Calculations on cubic inverse perovskite Ba3NSb with r2SCAN meta-GGA yield a cell volume per atom of 33.5 Å³ per atom.